Simulation summary

MnIrPtGa [I-4m2], neutral Pt_Ga center, 32 atoms/cell / DFT (r2SCAN) / mean outward relaxation of the nearest neighbours around the defect 0.015 Å / maximum change in position of a host atom 0.099 Å
Lu2TaNbO8 [P2], neutral O vacancy (site 4 of 4), 24-atom cell / hybrid DFT (HSE06) / maximum change in position of a host atom 0.246 Å
Mg3Y3PdAuCu [P3] / SCAN+rVV10 / DOS near E_F (about ±0.4 eV) 0.732 states/eV per atom
Sc2V3O8 [C2/m] / TM / DOS near E_F (about ±0.4 eV) 0.295 states/eV per atom / spin polarisation in the vicinity of the Fermi level 89.43 % / highest spin moment of any atom 1.592 μ_B
Ag5Al3 [R3m], (11-20) surface plane, 4.4 Å thick / r2SCAN+D3(BJ)-ATM (remark: doubtful: it includes the strain energy of another functional's geometry) / γ_surf 1.27 J/m²
In2PSb [C2], (100) surface plane, 10.9 Å thick / DFT (LDA) / valence band maximum below the vacuum level 4.91 eV
SiBi3O7 [P63] / DFT (LDA) / DOS near E_F (about ±0.4 eV) 0.445 states/eV per atom
CuMoO4 (cupric molybdate) [Cmcm], (110) surface plane, 14.4 Å thick / r2SCAN+rVV10 / E_vac − E_CBM 5.17 eV
BaIn4Ge2 [P42/mnm], (001) surface plane, 11.2 Å thick / optB88-vdW / DOS near E_F (about ±0.2 eV) 0.473 states/eV per atom
TaMo11Ir4 [Immm], close pair / r2SCAN+rVV10 / DOS near E_F (about ±0.4 eV) 0.996 states/eV per atom
PtNi5Al6 [Pmmm], neutral V_Ni center (site 1 of 3), 24 atoms/cell / HSE12s / DOS near E_F (about ±0.4 eV) 0.288 states/eV per atom
Hg2Zn3S5 [Imm2] / DFT (r2SCAN) / harmonic mean of the directional hole effective masses 0.724 m0
CoNiGe [P-62m] / r2SCAN+rVV10 / computed band gap 0.00 eV
SrIr2In2 [P4/nmm] / HSEsol / computed band gap 0.00 eV
WCr2 [I4/mmm], (001) surface plane, 8.8 Å thick / DFT (PBEsol) / ⟨d_NN⟩ 2.527 Å / slab thickness between the outermost nuclei 7.354 Å / closest atom–atom distance 2.492 Å
Fe3SnC [Pm-3m], Sb_Sn center, 1 of 8 replaced / hybrid DFT (HSE06) / DOS near E_F (about ±0.4 eV) 0.183 states/eV per atom